DFT results

According to PBEsol, Co2ScSi2 [I4/mmm] (remark: without LO-TO splitting) has a highest Γ-point phonon frequency of 490 1/cm.
At the PET-OMat-S (machine-learned potential) level, AlGa2N4Sc [P-42m, #111] (remark: without LO-TO splitting) shows a highest Γ-point phonon frequency of 676 1/cm.